Simulation summary

Within r2SCAN+rVV10, the reaction Si-N + HF → Si-F + H-N of one molecule with one Si-N bond in amorphous SiBCN with 8 at.% H (Si$_{28}$B$_{24}$N$_{54}$C$_8$H$_{10}$ model) (in the pre-reactive complex formed at one typical 1.78 Å bond, where the Si to be attacked has 4 N neighbours in the host and the leaving N binds 3 Si at 111° and 122° to that bond) (remark: the glass is a bond-switching model) is found to have a distance of the departing nitrogen atom from the attacked silicon atom of 1.80 Å, an interatomic distance from the attacked Si center to the F of the reacting molecule of 3.05 Å, a d(F_molecule–H_transferred) of 1.05 Å and a r(leaving N···transferred H) of 2.99 Å.
Within r2SCAN+rVV10, the reaction Si-N + NH3 → Si-NH2 + H-N of one molecule with one Si-N bond in hydrogenated a-SiCN containing 39 atom % H (Si$_{36}$N$_{22}$C$_{28}$H$_{54}$ supercell) (at one 1.77 Å bond picked for a low transition state, with the attacked Si bonded to 2 N and 2 C, and the leaving N to 1 H and 2 Si at angles of 116° and 118° to the bond, with the molecule beside it, before it reacts) (remark: the glass is a bond-switching model) is found to have a distance of the departing nitrogen atom from the attacked silicon atom of 1.76 Å, an interatomic distance from the attacked Si center to the N of the reacting molecule of 4.14 Å, a d(N_molecule–H_transferred) of 1.02 Å and a r(leaving N···transferred H) of 3.76 Å.